Calculated properties

FeCr₂Se₅ in Cmcm, no. 63 by PBEsol => calculated energy band gap 0.00 eV
LiScSe₂ in I-42d, no. 122 by HSE06 => calculated energy band gap 3.32 eV